Computed values

- FeCo$_8$ [I4/mmm, no. 139], single gold impurity atom: r2SCAN Au solution enthalpy 0.59 eV, enthalpy of solution of Au at saturation 0.59 eV, ΔV per Au atom 6.1 Å³
- Hf$_4$N$_5$ [I4/m, no. 87], single gold impurity atom: LDA Au solution enthalpy 3.48 eV, enthalpy of solution of Au at saturation 3.48 eV, ΔV per Au atom 6.0 Å³
- Ti$_4$AlC$_3$ [P6$_3$/mmc, no. 194], single gold impurity atom: r2SCAN Au solution enthalpy -0.12 eV, enthalpy of solution of Au at saturation 0.56 eV, ΔV per Au atom 0.4 Å³
- V$_5$SiC$_2$ [I4/mcm, no. 140], single gold impurity atom: r2SCAN Au solution enthalpy 1.36 eV, enthalpy of solution of Au at saturation 1.49 eV, ΔV per Au atom 7.1 Å³
- Zr$_2$Mo$_2$C$_3$ [C2/m, no. 12], single gold impurity atom: r2SCAN Au solution enthalpy 2.71 eV, enthalpy of solution of Au at saturation 2.88 eV, ΔV per Au atom 3.6 Å³
- Hf$_8$C$_4$N [R$\bar{3}$m, no. 166], single gold impurity atom: r2SCAN Au solution enthalpy 1.98 eV, enthalpy of solution of Au at saturation 3.38 eV, ΔV per Au atom -1.8 Å³
- Ta4Nb2C5 [C2/m], dilute Au solute: r2SCAN Au solution enthalpy 3.53 eV, enthalpy of solution of Au at saturation 3.53 eV, ΔV per Au atom 6.3 Å³
- Ti$_5$MoN$_6$ [C2/m, no. 12], single gold impurity atom: r2SCAN Au solution enthalpy 5.04 eV, enthalpy of solution of Au at saturation 5.04 eV, ΔV per Au atom 7.7 Å³
- FeCo [Fd$\bar{3}$m, no. 227], single gold impurity atom: r2SCAN Au solution enthalpy 0.98 eV, enthalpy of solution of Au at saturation 0.98 eV, ΔV per Au atom 7.3 Å³
- Hf$_2$Nb$_2$Rh [I4/mmm, no. 139], single gold impurity atom: r2SCAN Au solution enthalpy -1.30 eV, enthalpy of solution of Au at saturation 0.08 eV, ΔV per Au atom 4.4 Å³
- Ti$_6$CN$_2$ [P4$_2$/mnm, no. 136], single gold impurity atom: r2SCAN Au solution enthalpy 3.12 eV, enthalpy of solution of Au at saturation 4.60 eV, ΔV per Au atom 14.6 Å³